Computed values

Compound  Space group  Case  Functional  Remark  Highest phonon wavenumber at q = 0 (without LO–TO splitting) [1/cm]
tetragonal ordered AlAs0.2Sb0.8  I-4m2  -  DFT (PBEsol)  without LO-TO splitting  343
rhombohedral Zr2V3Mn  R-3m  -  HSE06 hybrid DFT  without LO-TO splitting  299
rhombohedral Ti4ZrV3C4  R3m  -  DFT (PBEsol)  without LO-TO splitting  732
tetragonal ordered In0.2Ga0.4Al0.4As  I-4m2  +3% uniaxial strain along [110]  GFN1-xTB (tight binding)  without LO-TO splitting  331